Simulation summary

With MACE-MPA-0 (machine-learned potential), we obtain for SrSn2O3 [Cmcm] a bulk modulus of 41 GPa. With HISS, we obtain for Ca$_2$NiAgC [P4/mmm] an elastic constant C33 of 281.4 GPa, an elastic constant C44 of 21.44 GPa and a Poisson's ratio (Hill average) of 0.262.